Computed values

| formula | symmetry | case | functional | remark | result |
|---|---|---|---|---|---|
| V$_{3}$PO$_{7}$ | - | (11$\bar{2}$0)-oriented film, thickness t ≈ 8 Å (ordered-cell indices), Mn substitution at the outermost V sites | GGA-PBEsol | - | average nearest-neighbour interatomic distance 1.706 Å; z$_{max}$ − z$_{min}$ of the atomic positions 6.829 Å; nearest-neighbour separation between a substitutional atom and the host film 1.990 Å |
| Ti$_{2}$Cr$_{2}$CN$_{3}$ | R$\bar{3}$m | C$_\text{N}^{0}$ center (next to 6 Ti), supercell size: 32 atoms, reference: pure elements | r2SCAN meta-GGA | - | formation energy E$_{f}$ 1.63 eV |
| chalcopyrite-type CuPN$_{2}$ | - | Re$_\text{P}$ center, 1 out of 10 | GGA-PBEsol | doubtful: two programs disagree under PBEsol | energy of substitution 2.59 eV |
| Hf4CoAg | P4/mmm | (110) surface, 6.7 Å film | GGA-PBEsol | - | average nearest-neighbour interatomic distance 2.736 Å; distance between the top and bottom atomic planes of the slab 4.325 Å; shortest interatomic distance 2.559 Å |
| Mn$_{3}$Co$_{2}$(001) | C2/c | slab thickness = 8.7 Å | GGA-PBEsol | doubtful | electronic DOS in a window of about ±0.2 eV centered on the Fermi energy 1.345 states/eV per atom; spin polarization near E$_{F}$ -5.41 %; highest spin magnetic moment among all atomic sites 3.190 Bohr magnetons |
| Ir$_{2}$Ni(001) | I4/mmm | slab thickness = 21.6 Å | DFT-LDA | - | work function 5.95 eV |
| Zr$_{4}$GaPN$_{2}$(11$\bar{2}$0) | P$\bar{6}$m2 | slab thickness = 5.0 Å | HSE06 hybrid DFT | - | work function 3.43 eV |
| YInO3 | Pnma | (001) surface, 8.2 Å film | r2SCAN+D3(BJ) | - | ionization potential 6.12 eV |